Computed values

Crystal & Symmetry & Functional & Result \\
\hline
RhH2F6 & C2/c & r²SCAN+rVV10 & spontaneous magnetization 0.12 T \\
AlFe$_{8}$Nb$_{3}$ & P3m1 & r²SCAN & spontaneous magnetization 1.17 T; spin polarization P at the Fermi energy 29 % \\
CuO$_{9}$Se$_{3}$ & Cc & r²SCAN & spontaneous magnetization 0.058 T \\
O$_{8}$TlV$_{2}$W & C2/m & r²SCAN+U & spontaneous magnetization 0.057 T; spin polarization P at the Fermi energy 100 % \\
CoIr$_{2}$ & Cm & r²SCAN & spontaneous magnetization 0.80 T; spin polarization P at the Fermi energy -18 % \\
GeLa$_{6}$S$_{4}$ & Cmcm & r²SCAN+rVV10 & spontaneous magnetization 0.040 T; spin polarization P at the Fermi energy 8 % \\
CrSi$_{4}$V & P2 & r²SCAN & spontaneous magnetization 0.15 T; spin polarization P at the Fermi energy -71 % \\
La3IrGa & C2/m & r²SCAN & spontaneous magnetization 0.002 T; spin polarization P at the Fermi energy -2 % \\
Cr$_{2}$ScSe$_{6}$Tl$_{3}$ & C2/m & r²SCAN & spontaneous magnetization 0.24 T; spin polarization P at the Fermi energy 69 % \\
Eu₃PbN & Pm-3m & r²SCAN+rVV10 & spontaneous magnetization 1.86 T; spin polarization P at the Fermi energy 95 % \\
BaEuMgSb$_{2}$ & Cmc2$_{1}$ & r²SCAN+rVV10 & spontaneous magnetization 0.48 T; spin polarization P at the Fermi energy 90 % \\
MnRh6SiAs3 & P-6m2 & r²SCAN & spontaneous magnetization 0.34 T; spin polarization P at the Fermi energy -17 % \\
Na2CrSe3 & C2/m & r²SCAN & spontaneous magnetization 0.18 T; spin polarization P at the Fermi energy 58 % \\
AuPd$_{6}$Pt & C2/m & r²SCAN & spontaneous magnetization 0.25 T; spin polarization P at the Fermi energy -63 % \\
Cr$_{2}$O$_{8}$PuRh & Cmmm & r²SCAN+U & spontaneous magnetization 0.62 T \\
As$_{2}$Ba$_{8}$Pt & C2/m & r²SCAN & spontaneous magnetization 0.030 T; spin polarization P at the Fermi energy 20 % \\